First-principles data

Calculations on CuMoGeP3 (P3m1) with r2SCAN+rVV10 yield a bulk modulus K of 117 GPa.
Calculations on Mn3VNbSc (P6_3mc) with r²SCAN yield a bulk modulus K of 51 GPa.
Calculations on AuCoO2 (R-3m) with r²SCAN yield a bulk modulus K of 214 GPa.
Calculations on Mn2CoGa (Cmcm) with r²SCAN yield a bulk modulus K of 118 GPa.